DFT results

Q: What does DFT (PBEsol) give for AgAlSiO4 (I-4, no. 82)?
A: The calculated smallest direct gap is 2.566 eV.

Q: What does hybrid DFT (HSE06) give for RhCo4 (R-3m)?
A: The energy of formation is -0.16 eV/atom.

Task: estimate the WC result for BiGaSeO6 (P312) (on the lattice of BiGaTeO6).
Answer: calculated smallest direct gap 1.497 eV

Q: What does DFT (r2SCAN) give for BaCaBeSb2 (Cmc21) (+0.8% biaxial strain in the (100) plane)?
A: The volume is 30.5 Å³/atom.

Task: estimate the DFT (r2SCAN) result for Cu3In2FeS6 (C2, no. 5) (remark: not the ground state; doubtful: it includes the strain energy of another functional's geometry).
Answer: energy of mixing from CuInS2 and CuFeS2 in the P-4m2 structure -81.69 meV/atom

Task: estimate the LDA (VWN) result for BaPdInSn2 (I4mm).
Answer: density of states within about 0.2 eV of the Fermi level 0.387 states/eV per atom

Q: What does DFT (PBEsol) give for Cs2SI4 (I4/mmm, no. 139) (remark: doubtful)?
A: The hole mass (harmonic mean over directions) is 4.632 m_e.

Task: estimate the DFT (PBEsol) result for In2MnZnF6 (Fm-3m, no. 225).
Answer: Poisson's ratio (Hill average) 0.363, longitudinal speed of sound in a polycrystal 4.544 km/s, transverse speed of sound in a polycrystal 2.105 km/s and elastic Debye temperature 290.3 K

Task: estimate the PET-MAD-S 1.6 (machine-learned potential) result for SrAlPt2Sn (I-4m2).
Answer: bulk modulus 97 GPa

Q: What does DFT (PBEsol) give for Rb2SCl6 (Fm-3m, no. 225) (uniaxial strain ∥ [111]: -0.5%) (remark: without LO-TO splitting)?
A: The top optical phonon is 352 cm-1.

Task: estimate the r2SCAN+SOC result for W6MoRh (Cmmm, no. 65).
Answer: energy of formation 0.12 eV/atom

Q: What does PET-OMat-S (machine-learned potential) give for CaAg3Ga (I4mm)?
A: The bulk modulus is 56 GPa.

Q: What does hybrid DFT (HSE06) give for Fr2Ga2Sb2O (C2/m)?
A: The calculated smallest direct gap is 1.000 eV.

Task: estimate the DFT (PBEsol) result for Y2Se2Te (P-3m1, no. 164).
Answer: energy of formation -1.68 eV/atom

Q: What does r2SCAN+rVV10 give for Ag2As (P4/nmm, no. 129)?
A: The density of states within about 0.2 eV of the Fermi level is 0.399 states/eV per atom.

Task: estimate the rVV10 result for CuSnSeS2 (C2/m).
Answer: density of states within about 0.2 eV of the Fermi level 0.431 states/eV per atom, shear modulus (Hill average) 15.48 GPa, Young's modulus (Hill average) 40.04 GPa and Poisson's ratio (Hill average) 0.293

Q: What does DFT (r2SCAN) give for In5Ge (Cmmm, no. 65)?
A: The density is 7.150 g/cm³, the mean distance to the nearest neighbour is 3.152 Å, the lattice constant a is 4.879 Å, the lattice constant b is 13.93 Å, the lattice constant c is 4.421 Å and the mean distance from the Ge site to its 12 nearest neighbours is 3.252 Å.

Task: estimate the DFT (PBEsol) result for YSc2GaO (P4/mmm, no. 123).
Answer: resistivity times mean free path, ρλ (in the basal plane) 13.53 10⁻¹⁶ Ω m², resistivity times mean free path, ρλ (along c) 13.07 10⁻¹⁶ Ω m², Poisson's ratio (Hill average) 0.254, longitudinal speed of sound in a polycrystal 6.083 km/s, transverse speed of sound in a polycrystal 3.492 km/s and elastic Debye temperature 446.0 K

Q: What does OFR2 give for Sc2Cu3Ga (R-3m, no. 166) (remark: doubtful: it includes the strain energy of another functional's geometry)?
A: The energy of formation is -0.36 eV/atom.

Task: estimate the DFT (r2SCAN) result for InAl2N3 (P-3m1, no. 164).
Answer: lowest optical phonon at the zone centre (negative if imaginary) 160.2 cm⁻¹, mean lattice thermal conductivity at 300 K 15.56 W/(m K), lattice thermal conductivity across the c axis at 300 K 16.53 W/(m K), lattice thermal conductivity along the c axis at 300 K 13.64 W/(m K) and mean lattice thermal conductivity at 300 K with a single isotope of each element 15.58 W/(m K)

Task: estimate the DFT (r2SCAN) result for beta-cristobalite silica (I-42d, no. 122) (sheared by +1.2% between the [110] and [001] axes).
Answer: energy relative to the unstrained cell 0.421 meV/atom and shear stress 0.278 GPa

Task: estimate the DFT-LDA result for PdPt2Pb2 (R-3m, no. 166).
Answer: calculated band gap 0.00 eV

Task: estimate the DFT-LDA result for Na2HgSnSe4 (I-4, no. 82).
Answer: calculated band gap 0.91 eV

Q: What does MS-B86bl give for Pd3FeAg2 (P4/mmm, no. 123)?
A: The density of states within about 0.2 eV of the Fermi level is 0.481 states/eV per atom, the spin polarisation near the Fermi level is -39.08 % and the largest spin moment on one atom is 3.322 μB.

Q: What does DFT (r2SCAN) give for M'-yttrium tantalate (P2/c, no. 13) (remark: without LO-TO splitting)?
A: The top optical phonon is 815 cm-1.
Measurements on it find a highest zone-centre phonon of 818 cm⁻¹ (M' (modified monoclinic), powder, Raman-active modes only, Raman spectroscopy).

Q: What does hybrid DFT (HSE06) give for Ta6Cr2MoCo3 (Immm, no. 71)?
A: The calculated band gap is 0.00 eV.

Q: What does PBEsol+DMFT give for TiAs2O6Cl2 (P-3)?
A: The largest lasting moment of a d shell in the paramagnet is 0.000 μB and the largest instantaneous moment of a d shell is 1.149 μB.

Task: estimate the PET-OMat-S (machine-learned potential) result for CdSc2In (C2/m).
Answer: volume 22.4 Å³/atom

Task: estimate the hybrid DFT (HSE06) result for CuTe2S (Cm, no. 8).
Answer: energy of formation 0.02 eV/atom

Q: What does DFT (PBEsol) give for La4Ag2O (I4/mmm, no. 139) (remark: without LO-TO splitting)?
A: The top optical phonon is 344 cm-1.

Q: What does DFT (PBEsol) give for Zn6Se5S (P31m, no. 157)?
A: The mean electronic relative permittivity is 7.044, the mean lattice thermal conductivity at 300 K is 14.25 W/(m K), the lattice thermal conductivity across the c axis at 300 K is 14.07 W/(m K), the lattice thermal conductivity along the c axis at 300 K is 14.62 W/(m K), the mean lattice thermal conductivity at 300 K with a single isotope of each element is 14.74 W/(m K) and the long-wavelength refractive index (mean over directions) is 2.654.

Task: estimate the AM05 result for Na2La4Ta2S11O (P1, no. 1) (remark: doubtful: it includes the strain energy of another functional's geometry).
Answer: energy of mixing from NaLa2TaO6 and NaLa2TaS6 in the P21/c structure 16.87 meV/atom